## gas-phase EI fragmentation pathway RuClBr + e⁻ → RuBr + Cl⁺ + 2e⁻
r²SCAN-D4//ωB97X-D3(BJ) results
remark: not checked against measurements
thermodynamic threshold (T = 0 K): 17.17 eV

## dissociative (e,2e) ionization of gas-phase Mn(CO)$_{2}$ to CO⁺ and neutral Mn(CO)
r²SCAN-D4//ωB97X-D3(BJ) results
remark: not checked against measurements; a ligand is only loosely held, with no true bond
thermodynamic threshold (T = 0 K): 15.93 eV

## gas-phase dissociative electron attachment e⁻ + RhCp(thf) → Rh(thf)⁻ (as loosely held pieces) + Cp, thf: tetrahydrofuran
r²SCAN-D4//ωB97X-D3(BJ) results
remark: not checked against measurements
thermodynamic threshold (T = 0 K): 2.71 eV

## gas-phase dissociative electron attachment e⁻ + InMe2(OiPr) → InMe2⁻ + OiPr
PBE0-D3(BJ)//ωB97X-D3(BJ) results
remark: not checked against measurements
thermodynamic threshold (T = 0 K): 2.11 eV

## gas-phase dissociative ionization e⁻ + C2H3F → CH2=CF + H⁺ + 2 e⁻, parent molecule: fluoroethylene
B2GP-PLYP-D3(BJ)//ωB97X-D3(BJ) results
remark: this method's mean absolute error is over its lab check's limit
thermodynamic threshold (T = 0 K): 18.31 eV

## the gas-phase dissociative electron attachment e⁻ + AsI3 → AsI2⁻ + I
ωB97M-V//ωB97X-D3(BJ) results
remark: not checked against measurements; a ground state's spin is unsure
thermodynamic threshold (T = 0 K): -0.36 eV

## the gas-phase dissociative ionization e⁻ + NH2OH → HONH⁺ + H + 2 e⁻, parent molecule: hydroxylamine
CCSD(T)//ωB97X-D3(BJ) results
thermodynamic threshold (T = 0 K): 13.05 eV

## the gas-phase ion-pair formation e⁻ + AlClI → AlCl⁺ + I⁻ + e⁻
CCSD(T)//ωB97X-D3(BJ) results
remark: not checked against measurements
thermodynamic threshold (T = 0 K): 7.79 eV

## gas-phase ion-pair formation e⁻ + CuCl(vtms) → CuCl⁻ + SiMe3(vinyl)⁺ + e⁻, vtms: vinyltrimethylsilane
ωB97M-V//ωB97X-D3(BJ) results
remark: not checked against measurements
thermodynamic threshold (T = 0 K): 9.55 eV

## dissociative (e,2e) ionization of gas-phase VO(NH$_{2}$) to NH$_{2}$⁺ and neutral VO
PBE0-D3(BJ)//ωB97X-D3(BJ) results
remark: not checked against measurements
thermodynamic threshold (T = 0 K): 14.26 eV

## dissociative electron attachment to gas-phase MgS yielding S⁻ and Mg
CCSD(T)//ωB97X-D3(BJ) results
remark: not checked against measurements
thermodynamic threshold (T = 0 K): 0.07 eV

## dissociation of an isolated SnF$_{4}$(AsH$_{3}$) molecule into SnF$_{3}$(AsH$_{3}$) and F⁻ upon capture of a free electron
ωB97M-V//ωB97X-D3(BJ) results
remark: not checked against measurements
thermodynamic threshold (T = 0 K): 1.28 eV